Simulation summary

Calculations on CrIr2MoO10 [P1, triclinic] with DFT-r2SCAN yield a calculated band gap Eg of 0.00 eV.